First-principles data

trigonal BaN₂O₁₂Si₆Sr₂ (space group P-3)
functional: MACE-MPA-0+D3(BJ) (machine-learned potential)
elastic constant C44: 33.08 GPa
highest zone-centre vibration of the computed cell: 1021 cm⁻¹
energy of mixing from Ba3Si6N2O12 and Sr3Si6N2O12 in the P-3 structure: 2.136 meV/atom
Poisson's ratio (Hill average): 0.278
longitudinal speed of sound in a polycrystal: 5.597 km/s
transverse speed of sound in a polycrystal: 3.104 km/s

rhombohedral AgNaO₆TiW (space group R3)
functional: CHGNet 0.3.0 (machine-learned potential)
elastic constant C44: 25.89 GPa
highest zone-centre vibration of the computed cell: 915.1 cm⁻¹
energy of mixing from Na2TiWO6 and Ag2TiWO6 in the R3 structure: -1.821 meV/atom
Poisson's ratio (Hill average): 0.341
longitudinal speed of sound in a polycrystal: 4.797 km/s
transverse speed of sound in a polycrystal: 2.358 km/s

hexagonal B₈NbZr₃ (space group P6/mmm)
functional: PET-MAD-S 1.6 (machine-learned potential)
elastic constant C44: 225.6 GPa
highest zone-centre vibration of the computed cell: 716.9 cm⁻¹
energy of mixing from ZrB2 and NbB2 in the P6/mmm structure: -8.708 meV/atom
Poisson's ratio (Hill average): 0.127
longitudinal speed of sound in a polycrystal: 8.441 km/s
transverse speed of sound in a polycrystal: 5.516 km/s

Cs2RbTaO8 (space group I-42m)
functional: MACE-MPA-0 (machine-learned potential)
elastic constant C44: 13.88 GPa
highest zone-centre vibration of the computed cell: 820.4 cm⁻¹
energy of mixing from Rb3TaO8 and Cs3TaO8 in the I-42m structure: 3.913 meV/atom
Poisson's ratio (Hill average): 0.313
longitudinal speed of sound in a polycrystal: 3.355 km/s
transverse speed of sound in a polycrystal: 1.749 km/s

tetragonal BiNaY (space group I4/mmm)
functional: MACE-MPA-0 (machine-learned potential)
elastic constant C44: 17.42 GPa

rhombohedral Ga₇P₄Sb₃ (space group R3)
functional: DFT (PBE)
elastic constant C44: 35.71 GPa
highest zone-centre vibration of the computed cell: 342.0 cm⁻¹
Poisson's ratio (Hill average): 0.229
Vickers hardness (empirical estimate): 6.026 GPa
longitudinal speed of sound in a polycrystal: 4.883 km/s
transverse speed of sound in a polycrystal: 2.894 km/s

trigonal C₂NbSi (space group P3m1)
functional: PET-OMat-S (machine-learned potential)
elastic constant C44: 10.35 GPa
Poisson's ratio (Hill average): 0.387

trigonal ordered Sc₀.₅Ga₀.₅N (space group P3m1)
functional: MACE-MPA-0 (machine-learned potential)
elastic constant C44: 34.94 GPa
Poisson's ratio (Hill average): 0.321
longitudinal speed of sound in a polycrystal: 5.988 km/s
transverse speed of sound in a polycrystal: 3.075 km/s
elastic Debye temperature: 435.1 K

rhombohedral AuInTe₂ (space group R3m)
functional: PET-OMAD-S (machine-learned potential)
elastic constant C44: 9.22 GPa
Poisson's ratio (Hill average): 0.383
longitudinal speed of sound in a polycrystal: 2.947 km/s
transverse speed of sound in a polycrystal: 1.284 km/s
elastic Debye temperature: 134.8 K

rhombohedral Cd₂GeHfO₆ (space group R3)
functional: MACE-MPA-0+D3(BJ) (machine-learned potential)
elastic constant C44: 82.92 GPa
highest zone-centre vibration of the computed cell: 745.4 cm⁻¹
Poisson's ratio (Hill average): 0.290
longitudinal speed of sound in a polycrystal: 5.870 km/s
transverse speed of sound in a polycrystal: 3.191 km/s
elastic Debye temperature: 467.9 K

rhombohedral Cd₂Se₃TeZn₂ (space group R3m)
functional: DFT-LDA
remark: doubtful
elastic constant C44: 17.77 GPa
Poisson's ratio (Hill average): 0.396
longitudinal speed of sound in a polycrystal: 3.581 km/s
transverse speed of sound in a polycrystal: 1.489 km/s
elastic Debye temperature: 170.0 K

h-O₃W (space group P6/mmm)
functional: DFT (PBEsol)
elastic constant C44: 60.48 GPa